crystal; space group; system; functional; result
La2TeO6; R-3; -; PBEsol; electron band mass 0.92 mₑ
CaTiMoO6; P312; +2% strain applied along the [0001] axis; r2SCAN; V/N 12.8 A^3/atom